GaAl4As2Sb3 (space group R3m), Zn substituting for Ga, 25% Zn by HSE06 => calculated energy separation between the highest filled and lowest empty states 0.000 eV